First-principles data

| Formula | Symmetry | Case | Method | Remark | Result |
|---|---|---|---|---|---|
| tetragonal Nb₂Co | I4/mcm, #140 | - | TPSS | - | density of states within about 0.2 eV of the Fermi energy 0.892 states/eV per atom |
| monoclinic Ge₃SiC₂ | Cm, #8 | P = 2.5 GPa | r²SCAN | - | a-axis length 11.36 angstrom; unit-cell parameter b 3.414 angstrom; unit-cell edge length c 4.955 angstrom; ρ 5.159 g/cm³; average distance from each atom to its closest neighbor 1.854 angstrom; shortest Si–neighbor distance in the first coordination shell 1.906 angstrom |
| NaTaO3 | Cmmm | - | r²SCAN | - | electron effective mass m* 0.52 m0 |
| orthorhombic Al₃B₄P₅As₂ | Imm2, #44 | +1.5% biaxial strain parallel to (010) | r²SCAN | - | maximum first-shell Al–neighbour separation r_max 2.403 angstrom; perpendicular strain ε⊥ along the (010) normal -0.578 % |
| orthorhombic Cd₂SnZnO₄ | Imm2, #44 | - | r²SCAN | - | calculated energy band gap 0.37 eV |
| cubic Co₂O₃ | Ia3̄, #206 | - | LDA | - | atomic volume 8.4 Å^3/atom |
| trigonal Pb₂NiF₆ | P3̄m1, #164 | - | PBEsol+U | - | Debye temperature derived from elastic moduli 282.7 K |
| trigonal Li₂Ta₂Se₃S | P3m1, #156 | - | r²SCAN | - | bulk modulus B 79 GPa |
| rhombohedral Ba₂AuN | R3̄m, #166 | - | HSE | - | calculated energy band gap 1.09 eV |
| Sn2Cd3S3Se2 | Imm2 | - | GGA-PBEsol | - | formation energy per atom -0.37 eV per atom |
| orthorhombic HfPt₆Ag | Cmmm, #65 | ordered, space group P4/mmm | GGA-PBEsol | - | atomic volume 15.5 Å^3/atom |
| tetragonal LaAu₂Li₂ | I4/mmm, #139 | -1.6% biaxial strain parallel to (001) | GGA-PBEsol | - | density of states within about 0.2 eV of the Fermi energy 0.478 states/eV per atom; total energy per atom referenced to zero strain 3.075 meV/atom; ⟨σ∥⟩ (tension positive) -1.565 GPa |
| orthorhombic CsRb₃P₂Br₁₀ | Pmm2, #25 | - | r2SCAN+D3(BJ) | - | atomic volume 35.4 Å^3/atom |
| rhombohedral CdCN₂ | R3̄m, #166 | -2.4% biaxial strain parallel to (0001) | GGA-PBEsol | - | electron effective mass m* 0.71 m0 |
| rock-salt CdO | - | - | r2SCAN+D3(BJ) | doubtful: two programs disagree under rev-vdW-DF2 | VRH Poisson's ratio 0.340 |
| orthorhombic Cu₃Ge | - | uniaxial strain ∥ [100]: -2% | PET-MAD-S 1.6 (machine-learned potential) | - | atomic volume 12.2 Å^3/atom |